Simulation summary

Q: What does optB86b-vdW give for L12 AuCu3?
A: The DOS within ~0.4 eV of EF is 0.290 states/eV per atom.

Task: estimate the r²SCAN result for V6Cr5Al (Immm).
Answer: ΔEf -0.01 eV/atom

Q: What does PET-OMat-S (machine-learned potential) give for a neutral Ge antisite on the Si site (next to 1 Ge and 3 Sn) in monoclinic ordered Sn0.5Ge0.25Si0.25 (Pm) (24-atom simulation cell, with respect to the elemental phases)?
A: The defect formation energy is -0.22 eV.

Q: What does r²SCAN give for trigonal Ta2Ru (P-3m1)?
A: The a is 4.525 angstrom and the c is 5.518 angstrom.

Q: What does HSEsol give for the (11-20) surface of alpha-Fe2O3 (R-3c) (9.4 Å film)?
A: The electron affinity (EA) is 5.67 eV.
As measured, Fe2O3 (α, R-3c) has an electron affinity of 4.5 eV.

Task: estimate the HSE06 result for the (100) surface of α-YSF (P4/nmm) (20.5 Å film).
Answer: electron affinity (EA) 3.72 eV

Task: estimate the HSE06 result for monoclinic strontium molybdate (P2_1/c).
Answer: computed direct band gap 5.962 eV

Q: What does LDA give for cubic MnIrCoAl(1 1 0) surface (F-43m) (10.3 Å thick layer)?
A: The magnetic moment per atom is 0.94 μB per atom.

Q: What does r²SCAN give for a neutral vacancy on the N sublattice (site 5 of 5) in trigonal Hf3Zr3CN5 (P3m1) (36-atom simulation cell)?
A: The average displacement of first-nearest-neighbor atoms away from the defect site is 0.056 angstrom and the maximum change in position of a host atom is 0.078 angstrom.

Task: estimate the r²SCAN result for a Se-for-Te substitution (site 1 of 2) in cubic Pd13Te3 (Fd-3m) (1/6 substitution).
Answer: DOS within ~0.4 eV of EF 0.592 states/eV per atom

Q: What does PBEsol give for a neutral vacancy on the Al sublattice in tetragonal RuCuAl4 (I4/mmm) (24-atom simulation cell, with respect to the elemental phases)?
A: The defect formation energy is 1.41 eV.

Task: estimate the EAM (force field) result for monoclinic PtPd5(0 1 0) surface (C2/m) (8.2 Å thick layer).
Answer: specific surface energy 1.82 J/m2

Task: estimate the PBEsol result for an I-for-S substitution (next to 1 Mo and 2 W) in orthorhombic ordered W0.5Mo0.5SSe (Pmm2) (1/8 substitution) (remark: doubtful: it includes the strain energy of another functional's geometry).
Answer: substitution energy 2.14 eV

Task: estimate the PET-OMat-S (machine-learned potential) result for Hg substituting for Zn (site 1 of 5) in MgZn5SeTe5 (P1) (1 in 10).
Answer: substitution energy 0.76 eV

Task: estimate the PBEsol+DMFT result for a Li-for-Ni substitution (next to 6 Fe, 2 Mn, 3 Ni and 1 Pt) in monoclinic MnFe2PtNi2 (Pm) (x_Li = 25%).
Answer: max. long-lived d moment (PM state) 3.490 μ_B and largest instantaneous d-shell magnetic moment 3.659 μ_B

Q: What does PBEsol give for the (101) surface of MoPt (P4/mmm) (11.3 Å film)?
A: The specific surface energy is 2.50 J/m2.

Q: What does HSE06 give for monoclinic Pb3CdSSe3(0 1 0) surface (Cm) (8.4 Å thick layer)?
A: The nearest-neighbor distance averaged over all atoms is 2.715 angstrom, the film thickness measured between the outermost atomic centers is 7.241 angstrom and the minimum atomic pair distance r_min is 2.531 angstrom.

Q: What does HSE06 give for orthorhombic Ti2MoC3(0 0 1) surface (Pnma) (9.1 Å thick layer)?
A: The workfunction is 4.22 eV.

Task: estimate the r²SCAN result for the (001) surface of V2Pd3 (Cmcm) (4.3 Å film).
Answer: specific surface energy 1.74 J/m2

Q: What does TM give for tetragonal LaAu4(0 0 1) surface (I4/mmm) (7.2 Å thick layer) (remark: doubtful: it includes the strain energy of another functional's geometry)?
A: The specific surface energy is 1.05 J/m2.

Q: What does r2SCAN+rVV10 give for orthorhombic ordered WS0.5Te1.5 (Pmn2_1)?
A: The a is 3.436 angstrom, the lattice constant b is 14.19 angstrom and the c is 5.922 angstrom.

Task: estimate the r²SCAN result for a neutral vacancy on the Na sublattice (site 2 of 2) in rhombohedral Na3InCl6 (R-3) (30-atom simulation cell).
Answer: total spin magnetic moment of the cell 1 μ_B and maximum local spin moment 0.143 μ_B

Q: What does OFR2 give for rhombohedral LaHfAs2 (R-3m) (remark: doubtful: it includes the strain energy of another functional's geometry)?
A: The ΔEf is -1.40 eV/atom.

Task: estimate the PET-MAD-S 1.6 (machine-learned potential) result for a neutral vacancy on the Ba sublattice in monoclinic BaPtP2 (P2/m) (32-atom simulation cell, with respect to the elemental phases).
Answer: defect formation energy 3.26 eV

Task: estimate the PBEsol result for HfV3 (Fm-3m) (remark: doubtful: the cell and its end members may not have kept one structure).
Answer: mixing energy relative to V and Hf in the Im-3m structure 141.9 meV per atom

Q: What does r²SCAN give for a neutral Cu interstitial in CuMn2Ge2 (Pmma) (30-atom cell)?
A: The maximum change in position of a host atom is 0.319 angstrom.

Q: What does r²SCAN give for orthorhombic ordered Sr0.5Ca1.5SnO4 (Amm2)?
A: The cell volume per atom is 14.1 Å^3/atom.

Task: estimate the r²SCAN result for cubic VWMoRu(1 1 0) surface (F-43m) (4.3 Å thick layer).
Answer: nearest-neighbor distance averaged over all atoms 2.469 angstrom, film thickness measured between the outermost atomic centers 2.138 angstrom and minimum atomic pair distance r_min 2.454 angstrom

Q: What does PBEsol give for substitutional Hf in body-centered cubic tantalum (1/32 substitution)?
A: The DOS within ~0.4 eV of EF is 1.296 states/eV per atom.

Q: What does r²SCAN give for tetragonal Sc2S (P4/nmm)?
A: The DOS within ~0.4 eV of EF is 0.708 states/eV per atom.

Q: What does PBEsol give for triclinic V2Ti2O7 (P-1)?
A: The Debye temperature from elastic constants is 522.8 K.

Q: What does PBEsol give for triclinic ordered CuSn0.5Si0.5F6 (P-1) (remark: doubtful)?
A: The ΔEf is -2.26 eV/atom.